Computed values

Crystal & System & Functional & Remark & A$_{iso}$(²⁹Si) [MHz] & Anisotropic ²⁹Si hyperfine constant b (A∥ = a + 2b) [MHz] \\
\hline
Si & point defect $\mathrm{Mn_{i}}$, charge +1, spin 2, about C3v symmetry, nucleus: Si with 4 Si at 2.34 to 2.35 Å, 4.81 Å from the atom with the most spin, mean of 3 alike & HSE06 & the isotropic part lacks core polarization & -3.51 & -0.65 \\